Simulation summary

DFT (PBE) gives HfTi3CN3 (No. 160) ((0001) in-plane biaxial strain of +1%) a strain normal to the (0001) plane of -0.616 %.

PET-OMat-S (machine-learned potential) predicts that NiCrSb (No. 189) has a formation energy of 0.07 eV per atom.

PET-OMAD-S (machine-learned potential) gives TiWCN (R3m) a lowest optical phonon at the zone centre (negative if imaginary) of 193.8 cm⁻¹.

HSE06 hybrid DFT gives an ultrathin sheet of WSSe (-1.5% equibiaxial in-plane strain) a computed band gap of 2.32 eV.